Within optB88-vdW//rev-vdW-DF2, the reaction Ru(EtCp)2(g) + 28 N2O(g) → Ru(s) + 14 CO2(g) + 9 H2(g) + 28 N2(g) (remark: this method missed its lab check, putting depositions too far uphill) is found to have an electronic reaction energy of -64.83 eV, a reaction free energy with each gas at 1 bar (200 °C) of -82.42 eV, a reaction free energy with each gas at 1 bar (300 °C) of -85.49 eV and a reaction free energy with each gas at 1 bar (400 °C) of -88.63 eV.
the reaction Ru(tmm)(CO)3(g) + 20/3 [Al(CH3)2Cl]2(g) + 4/3 H2(g) → RuAl2(s) + 14/3 AlH(CH3)2(g) + 20/3 Al(CH3)Cl2(g) + 2 C2H2(g) + 3 CO(g) + 32/3 CH3(g) (tmm: trimethylenemethane) was studied in optB88-vdW//rev-vdW-DF2 (remark: this method missed its lab check, putting depositions too far uphill), where its electronic reaction energy equals 35.90 eV, its reaction free energy with each gas at 1 bar (200 °C) equals 20.09 eV, its reaction free energy with each gas at 1 bar (300 °C) equals 17.23 eV and its reaction free energy with each gas at 1 bar (400 °C) equals 14.39 eV.
the reaction Ir(acac)3(g) + 69/2 O3(g) → Ir(s) + 15 CO2(g) + 69/2 O2(g) + 21/2 H2O(g) (acac: acetylacetonate) was studied in rev-vdW-DF2 (remark: this method missed its lab check, putting depositions too far uphill), where its electronic reaction energy equals -116.49 eV, its reaction free energy with each gas at 1 bar (200 °C) equals -133.10 eV, its reaction free energy with each gas at 1 bar (300 °C) equals -136.64 eV and its reaction free energy with each gas at 1 bar (400 °C) equals -140.10 eV.
the reaction CoSi(s) + SiH4(g) → CoSi2(s) + 2 H2(g) was studied in r2SCAN+rVV10//rev-vdW-DF2 (remark: not checked against measurements), where its electronic reaction energy equals -0.43 eV, its reaction free energy with each gas at 1 bar (200 °C) equals -0.95 eV, its reaction free energy with each gas at 1 bar (300 °C) equals -1.04 eV and its reaction free energy with each gas at 1 bar (400 °C) equals -1.14 eV.
Within r2SCAN+rVV10//rev-vdW-DF2, the reaction Rh(C2H4)2(acac)(g) + 5/2 H2(g) → Rh(s) + 2 C2H4(g) + 2 CO(g) + 3 CH4(g) (acac: acetylacetonate) (remark: this method missed its lab check, putting depositions too far uphill) is found to have an electronic reaction energy of 0.23 eV, a reaction free energy with each gas at 1 bar (200 °C) of -2.51 eV, a reaction free energy with each gas at 1 bar (300 °C) of -3.09 eV and a reaction free energy with each gas at 1 bar (400 °C) of -3.64 eV.
the reaction RhH(PF3)4(g) + AlCl3(g) + H2(g) → RhAl(s) + 4 PF3(g) + 3 HCl(g) was studied in rev-vdW-DF2 (remark: this method missed its lab check, putting depositions too far uphill), where its electronic reaction energy equals 2.75 eV, its reaction free energy with each gas at 1 bar (200 °C) equals -0.35 eV, its reaction free energy with each gas at 1 bar (300 °C) equals -0.94 eV and its reaction free energy with each gas at 1 bar (400 °C) equals -1.53 eV.
Within optB88-vdW//rev-vdW-DF2, the reaction 1/2 Co2(CO)8(g) + 2 SiH4(g) → CoSi2(s) + 4 CO(g) + 4 H2(g) (remark: this method missed its lab check, putting depositions too far uphill) is found to have an electronic reaction energy of 1.66 eV, a reaction free energy with each gas at 1 bar (200 °C) of -2.01 eV, a reaction free energy with each gas at 1 bar (300 °C) of -2.70 eV and a reaction free energy with each gas at 1 bar (400 °C) of -3.39 eV.
the reaction NbCp(CO)4(g) + Si2Cl6(g) + 23/6 H2(g) → NbSi2(s) + 5/3 CH3CCH(g) + 4 CO(g) + 6 HCl(g) was studied in rev-vdW-DF2 (remark: this method missed its lab check, putting depositions too far uphill), where its electronic reaction energy equals 8.85 eV, its reaction free energy with each gas at 1 bar (200 °C) equals 4.26 eV, its reaction free energy with each gas at 1 bar (300 °C) equals 3.34 eV and its reaction free energy with each gas at 1 bar (400 °C) equals 2.44 eV.